Computed values

With PBEsol, we obtain for tetragonal Au2BaO4 (space group I41/a, No. 88) a formation energy of -1.05 eV per atom.

Calculations on tetragonal GdCa4Ge2Si (space group I4/mcm, No. 140) with PBE+U yield a formation energy of -0.55 eV per atom.

With MACE-MPA-0 (machine-learned potential), we obtain for cubic TiHfPbEuO6 (space group F-43m, No. 216) a formation energy of -2.99 eV per atom.

With PBEsol, we obtain for HfCoSi (space group F-43m) a formation energy of -0.63 eV per atom.

With LDA, we obtain for rhombohedral GaCuS2 (space group R-3m, No. 166) (remark: doubtful: it includes the strain energy of another functional's geometry) a formation energy of -0.48 eV per atom.

Calculations on orthorhombic B4AlSb5 (space group Imm2, No. 44) with PBE yield a formation energy of 0.37 eV per atom.

Calculations on Ga4C (space group Pm-3m) with PBEsol+D3(BJ) yield a formation energy of 0.64 eV per atom.

With PBEsol, we obtain for monoclinic Ni8PtCo3 (space group C2/m, No. 12) a formation energy of 0.00 eV per atom.

Calculations on Mg2TlIn (space group F-43m) with PBEsol+D3 (remark: doubtful: it includes the strain energy of another functional's geometry) yield a formation energy of -0.05 eV per atom.

Calculations on cubic TiZr3O8 (space group P-43m, No. 215) with SevenNet-l3i5 (machine-learned potential) yield a formation energy of -3.24 eV per atom.

With PBE, we obtain for orthorhombic TaLiO3 (space group Pnma, No. 62) a formation energy of -2.62 eV per atom. As measured, TaLiO3 (hexagonal, R3c) has a formation enthalpy of -1419.2 kJ/mol (298 K).

With PBE, we obtain for BaCaMg4Bi4 (space group P2/m) (remark: doubtful: it includes the strain energy of another functional's geometry) a formation energy of -0.58 eV per atom.

With LDA, we obtain for monoclinic GaScY6N8 (space group C2/m, No. 12) a formation energy of -1.90 eV per atom.

Calculations on trigonal ScCuCs2Cl6 (space group P-3m1, No. 164) with PET-OMat-S (machine-learned potential) yield a formation energy of -1.95 eV per atom.

Calculations on SnGeSi2O8 (space group Immm) with PBE (remark: doubtful: it includes the strain energy of another functional's geometry) yield a formation energy of -1.97 eV per atom.

Calculations on rhombohedral AlTiSm2O6 (space group R-3, No. 148) with SevenNet-0 (machine-learned potential) yield a formation energy of -3.22 eV per atom.

Calculations on CaInAlO4 (space group R3m) with PBEsol yield a formation energy of -2.48 eV per atom.

Calculations on cubic Ni3NdC (space group Pm-3m, No. 221) with SevenNet-l3i5 (machine-learned potential) yield a formation energy of -0.09 eV per atom.

Calculations on orthorhombic GeO2 (space group Pna21, No. 33) with PBE yield a formation energy of -1.62 eV per atom. In experiments on GeO2 (phase not stated), the formation enthalpy is -560.8 kJ/mol, or -1.937 eV/atom.

Calculations on GeHf2N4 (space group Pm) with PET-OMat-S+D3(BJ) (machine-learned potential) yield a formation energy of -1.09 eV per atom.

Calculations on rhombohedral In2TeSe (space group R3m, No. 160) with r²SCAN+D3(BJ) (remark: doubtful: it includes the strain energy of another functional's geometry) yield a formation energy of -0.54 eV per atom.

Calculations on SnSi2 (space group P3m1) with WC (remark: doubtful: it includes the strain energy of another functional's geometry) yield a formation energy of 0.13 eV per atom.

Calculations on tetragonal NiPdCoCr3 (space group P4mm, No. 99) with PET-OMat-S (machine-learned potential) yield a formation energy of 0.23 eV per atom.

With PBE, we obtain for cubic PtLi2Sb (space group F-43m, No. 216) a formation energy of -0.67 eV per atom.

With PBEsol, we obtain for Na6GaAlF12 (space group R-3m) a formation energy of -2.90 eV per atom.

Calculations on Zr2TiO6 (space group I4/mmm) with r2SCAN yield a formation energy of -3.49 eV per atom.

With WC, we obtain for trigonal Al5Ga3N8 (space group P3m1, No. 156) (P3m1 order with 38% unlike pairs) (remark: doubtful: it includes the strain energy of another functional's geometry) a formation energy of -1.10 eV per atom.

With r2SCAN, we obtain for orthorhombic WTi2 (space group Cmmm, No. 65) (remark: doubtful: it includes the strain energy of another functional's geometry) a formation energy of 0.07 eV per atom.

With PET-MAD-S 1.6+D3(BJ) (machine-learned potential), we obtain for wurtzite AlSb a formation energy of -0.22 eV per atom. In the lab, AlSb (cubic, F-43m) shows a formation enthalpy of -50.2 kJ/mol (298 K).

With PET-OMat-S (machine-learned potential), we obtain for monoclinic InSc3N4 (space group C2/c, No. 15) a formation energy of -1.39 eV per atom.

Calculations on tetragonal ZrAl2SrO6 (space group P4/mmm, No. 123) with PBE yield a formation energy of -2.93 eV per atom.

With PBE, we obtain for SrCaZr2O6 (space group P4/mmm) a formation energy of -3.18 eV per atom.